Task: estimate the HSE06@PBE result for a sheet of B4N3P (space group R-3m) (3 layers) (remark: doubtful).
Answer: EA 2.66 eV

Q: What does PBE0@PBE give for the α-PbF₂ (010) surface (5.8 Å film)?
A: The EA is 1.14 eV.

Task: estimate the PBE0@PBE result for the (110) surface of Pb6S3SeTe2 (space group P2/m) (11.5 Å film).
Answer: EA 3.72 eV

Task: estimate the HSE06@PBE result for the orthorhombic HfSnS₄ (110) surface (space group Imma, no. 74) (10.3 Å film).
Answer: EA 4.86 eV

Task: estimate the RPBE result for the monoclinic GeSiN₂O (010) surface (space group Cm, no. 8) (9.0 Å film).
Answer: EA 4.44 eV

Q: What does rev-vdW-DF2 give for a thin (001)-oriented layer of Ba₂SnO₄ (about 13 Å thick, with Pb for the outermost Ba)?
A: The EA is 2.96 eV.

Task: estimate the DFT-PBE result for the orthorhombic Ge₂N₂O (010) surface (space group Cmc2₁, no. 36) (8.7 Å film).
Answer: EA 4.87 eV

Q: What does DFT-PBEsol give for a thin (100)-oriented layer of Ga₂O₃ (about 12 Å thick)?
A: The EA is 4.88 eV.